First-principles data

[r²SCAN+rVV10 on rev-vdW-DF2 geometries] bare Pt(111), ordered monolayer of the carboxylic acid C7H6O2 (R-COOH → RCOO* + ½ H2, R = phenyl), 5 molecules per nm², 2 per cell (remark: this kind of calculation missed its lab check; such changes were mostly too negative): work function shift ΔΦ on coating = -2.35 eV
[r²SCAN+rVV10 on rev-vdW-DF2 geometries] bare AlN(10-10), ordered monolayer of the carboxylic acid C12H25NO2 (R-COOH → RCOO* + H*, R = 11-aminoundecyl, H* on a surface anion), 4.32 molecules per nm², 2 per cell (remark: this kind of calculation missed its lab check; such changes were mostly too negative): work function shift relative to the uncoated surface, from the vacuum potential step in the absence of band bending = -0.94 eV
[rev-vdW-DF2] bare Ir(111) substrate, ordered monolayer of the carboxylic acid C13H23F3O2 (R-COOH → RCOO* + ½ H2, R = 12,12,12-trifluorododecyl), surface density 4.49 molecules per nm², 2 in each cell (remark: this kind of calculation missed its lab check; such changes were mostly too negative): work function shift ΔΦ on coating = -0.19 eV
[BEEF-vdW on rev-vdW-DF2 geometries] bare Cu(100) substrate, ordered monolayer of the alcohol C8H18O (R-OH → RO* + ½ H2, R = octyl), surface density 4.51 molecules per nm², 2 in each cell (remark: this kind of calculation missed its lab check; such changes were mostly too negative): work function shift ΔΦ on coating = -1.37 eV
[r²SCAN+rVV10 on rev-vdW-DF2 geometries] bare Ag(111) substrate, ordered monolayer of the sulfonic acid C4H10O3S (R-SO3H → RSO3* + ½ H2, R = butyl), surface density 4.63 molecules per nm², 1 in each cell (remark: this kind of calculation missed its lab check; such changes were mostly too negative): work function shift ΔΦ on coating = -1.09 eV
[r²SCAN+rVV10 on rev-vdW-DF2 geometries] hydroxylated monoclinic HfO2(-111), with 2.3 terminal OH and 2.3 bridging OH per nm², ordered monolayer of the silanetriol C10H7F17O3Si (O-H* + R-Si(OH)3 → O-Si(OH)2R* + H2O, R = 1H,1H,2H,2H-perfluorodecyl), 2.29 molecules per nm², 1 per cell (remark: this kind of calculation missed its lab check; such changes were mostly too negative; the silanes aren't cross-linked; protons moved, so the layer isn't quite the equation's product; includes a rearrangement of the surface): work function shift relative to the uncoated surface, from the vacuum potential step in the absence of band bending = -0.26 eV
[BEEF-vdW on rev-vdW-DF2 geometries] bare RuAl(110), ordered monolayer of the thiol C11H22S (R-SH → RS* + ½ H2, R = undec-10-enyl), 3.19 molecules per nm², 2 per cell (remark: this kind of calculation missed its lab check; r2SCAN+rVV10's magnetism here may be an artefact; such changes were mostly too negative): work function shift ΔΦ on coating = -0.83 eV
[rev-vdW-DF2] bare Co(0001) substrate, ordered monolayer of the phosphonic acid C6H6F9O3P (R-PO(OH)2 → RPO3H* + ½ H2, R = 1H,1H,2H,2H-perfluorohexyl), surface density 2.72 molecules per nm², 1 in each cell (remark: this kind of calculation missed its lab check; such changes were mostly too negative): work function shift ΔΦ on coating = -1.13 eV
[rev-vdW-DF2] bare tetragonal SrTiO3(001), TiO2-ended, ordered monolayer of the sulfonic acid C12H26O3S (R-SO3H → RSO3* + H*, R = dodecyl, H* on a surface anion), 4.95 molecules per nm², 3 per cell (remark: this kind of calculation missed its lab check; such changes were mostly too negative): work function shift relative to the uncoated surface, from the vacuum potential step in the absence of band bending = -0.23 eV
[optB88-vdW on rev-vdW-DF2 geometries] adsorbate-free rutile-type TiO₂(110), ordered monolayer of the carboxylic acid C9H18O2 (R-COOH → RCOO* + H*, R = octyl, H* on a surface anion), surface density 3.49 molecules per nm², 2 in each cell (remark: this kind of calculation missed its lab check; sensitive to the slab's thickness; such changes were mostly too negative): work function shift relative to the uncoated surface, from the vacuum potential step in the absence of band bending = -1.35 eV
[BEEF-vdW on rev-vdW-DF2 geometries] bare Rh(111), ordered monolayer of the sulfonic acid C18H38O3S (R-SO3H → RSO3* + ½ H2, R = octadecyl), 3.22 molecules per nm², 1 per cell (remark: this kind of calculation missed its lab check; such changes were mostly too negative): work function shift ΔΦ on coating = -0.06 eV
[BEEF-vdW on rev-vdW-DF2 geometries] Si(111), with one OH on each top Si atom, ordered monolayer of the silanetriol C10H7F17O3Si (O-H* + R-Si(OH)3 → O-Si(OH)2R* + H2O, R = 1H,1H,2H,2H-perfluorodecyl), surface density 2.61 molecules per nm², 1 in each cell (remark: this kind of calculation missed its lab check; such changes were mostly too negative; the silanes aren't cross-linked): work function shift relative to the uncoated surface, from the vacuum potential step in the absence of band bending = 0.38 eV
[BEEF-vdW on rev-vdW-DF2 geometries] uncoated hexagonal La₂O₃ (0001), ordered monolayer of the phosphonic acid C10H6F17O3P (R-PO(OH)2 → RPO3H* + H*, R = 1H,1H,2H,2H-perfluorodecyl, H* on a surface anion), surface density 2.99 molecules per nm², 2 in each cell (remark: this kind of calculation missed its lab check; such changes were mostly too negative; protons moved, so the layer isn't quite the equation's product; includes a rearrangement of the surface): work function shift relative to the uncoated surface, from the vacuum potential step in the absence of band bending = 1.33 eV
[BEEF-vdW on rev-vdW-DF2 geometries] adsorbate-free rutile-type GeO₂(110), ordered monolayer of the amine C12H27N (R-NH2 → RNH2*, R = dodecyl), surface density 3.74 molecules per nm², 2 in each cell (remark: this kind of calculation missed its lab check; sensitive to the slab's thickness; such changes were mostly too negative): work function shift relative to the uncoated surface, from the vacuum potential step in the absence of band bending = -3.23 eV